Simulation summary

[rev-vdW-DF2 on r2SCAN+rVV10 geometries] Si40C44H60 model of a-SiC:H at 42 at% H, reaction Si-C + HF → Si-F + H-C of one molecule with one Si-C bond, at one 1.92 Å bond picked as typical, with the attacked Si bonded to 4 C, and the leaving C to 2 H and 2 Si at angles of 103°, 109° and 120° to the bond (remark: the same calculation in r2SCAN+rVV10 missed its lab check on reaction energies; the glass is a bond-switching model): reaction energy relative to the gas-phase molecule and the pristine glass (negative = exothermic) = 0.07 eV
[rev-vdW-DF2] elementary step HCOOH* → HCO* + OH* on Mo(110) at an Br precoverage of 5.3 nm⁻², 1.12 nm² cell (remark: not checked against measurements; the layer rearranges into a higher form than its reference, and a lower one may exist): energy of reaction with all species adsorbed separately = -1.36 eV
[optB88-vdW//rev-vdW-DF2] the reaction Rh(MeCp)* + H* → Rh* + MeCpH* on Rh(211), MeCpH: 1-methylcyclopentadiene (remark: this method puts whole depositions too far uphill): energy of reaction with all species adsorbed separately = 0.29 eV
[optB88-vdW//rev-vdW-DF2] C2* → 2 C* on the Si-terminated CoSi2(111) surface (remark: not checked against measurements; the surface itself rearranges): energy of reaction with all species adsorbed separately = 1.60 eV